DFT results

compound, system, theory, remark, result
double perovskite Ba2ScNbO6, "La replacing Sc (La_Sc), 1-in-4 replacement", SCAN, doubtful: it includes the strain energy of another functional's geometry, substitution energy 2.27 eV
CoCuSi2, "(010) film, ≈11-Å-thick layer with the outermost Cu substituted by Li, indices in the ordered crystal's lattice basis", r2SCAN meta-GGA, -, D(E) averaged from about 0.2 eV below to about 0.2 eV above EF 0.379 states/eV per atom